* 2H-LiNbS2 (P63/mmc), at 12 GPa: DFT (PBEsol) (V − V0)/V0 -10.26 %
* wurtzite boron phosphide, P = 8 GPa: DFT (PBEsol) (V − V0)/V0 -4.246 %
* hcp zinc, P = 5 GPa: DFT (PBEsol) (V − V0)/V0 -4.843 %
* AlBP₂ (P4̄m2), P = 15 GPa: DFT (PBEsol) (V − V0)/V0 -10.06 %
* lead titanate (PbTiO₃) (P4mm), P = 4 GPa: DFT (PBEsol) (V − V0)/V0 -4.522 %
* chalcopyrite lithium gallium telluride, P = 0.5 GPa: DFT (PBEsol) (V − V0)/V0 -1.610 %
* γ-MoC (P-6m2), at 20 GPa: DFT (PBEsol) (V − V0)/V0 -4.747 %
* wurtzite zinc oxide (P6₃mc), P = 8 GPa: DFT (PBEsol) (V − V0)/V0 -4.792 %
* calcium cyanamide (CaCN₂) (R3̄m), P = 5 GPa: DFT (r2SCAN) (V − V0)/V0 -6.021 %
* BaMg2Sb2 (P-3m1), at 4.5 GPa: DFT (PBEsol) (V − V0)/V0 -8.905 %
* 2H-silicon carbide (P6₃mc), P = 6 GPa: DFT (PBEsol) (V − V0)/V0 -2.521 %
* dibarium nitride (Ba₂N) (R3̄m), P = 2 GPa: DFT (r2SCAN) (V − V0)/V0 -8.238 %